Calculated properties

Formula & Space group & Functional & Result \\
\hline
La2Rh3PtSn4 & P-4m2 & DFT (r2SCAN) & field gradient Vzz (Pt) 4.70 ×10²¹ V/m²; field gradient's asymmetry (Pt) 0.00 \\
CsAu(NH3) & C2/c & DFT (r2SCAN) & field gradient Vzz (Au) 16.9 ×10²¹ V/m²; field gradient's asymmetry (Au) 0.65 \\
platinum digermanide & P-1 & DFT (r2SCAN) & field gradient Vzz (Pt) -8.24 ×10²¹ V/m²; field gradient's asymmetry (Pt) 0.86 \\
Hg2Ni2SF6 & Fd-3m & r²SCAN+U & field gradient Vzz (Hg) -55.0 ×10²¹ V/m²; field gradient's asymmetry (Hg) 0.00; quadrupole coupling size (Hg) 514 MHz; highest NQR line (Hg) 257 MHz; field gradient's asymmetry (Ni) 0.49 \\
La6Cu5Au & Immm & DFT (r2SCAN) & field gradient Vzz (Au) 1.64 ×10²¹ V/m²; field gradient's asymmetry (Au) 0.24; quadrupole coupling size (Au) 21.7 MHz; highest NQR line (Au) 11.0 MHz \\
BaRuB & P4/nmm & r²SCAN+rVV10 & field gradient Vzz (Ba) -14.3 ×10²¹ V/m²; quadrupole coupling size (Ba) 81.7 MHz; highest NQR line (Ba) 40.9 MHz; field gradient Vzz (Ru) 17.2 ×10²¹ V/m² \\
SrTaIr2Al & I-4m2 & DFT (r2SCAN) & field gradient Vzz (Ir) -21.9 ×10²¹ V/m²; field gradient's asymmetry (Ir) 0.70; quadrupole coupling size (Ir) 431 MHz; highest NQR line (Ir) 233 MHz \\
AgSnIrS3 & Cmcm & DFT (r2SCAN) & field gradient Vzz (Ir) -13.0 ×10²¹ V/m²; field gradient's asymmetry (Ir) 0.95 \\